First-principles data

With PBEsol+D3, we obtain for a neutral missing Zn atom in monoclinic ZnSiO3 (C2/m) (30 atoms per supercell, pure elements as reference) (remark: doubtful: it includes the strain energy of another functional's geometry) a ΔEf of 6.33 eV.
Calculations on orthorhombic Al3TaTi2 (110) (Pmmm) (d_slab = 4.6 Å) with GGA-PBEsol yield a WF of 4.59 eV.
Calculations on monoclinic TaAlO4 (C2/m) with PBE0@PBE yield a theoretical Eg^dir of 6.941 eV.
Calculations on orthorhombic Cu3Zn2Ca (Cmmm) with vdW-DF-cx yield a ΔHf of -0.20 eV atom⁻¹.